First-principles data

PdAl in P213, 0.2 at.% excess Al by RPBE + dilute-defect thermodynamics (remark: the same calculation in r2SCAN missed its lab check on diffusion in compounds) -> Q_eff (300 °C, Pd interstitial, formation + migration) 4.44 eV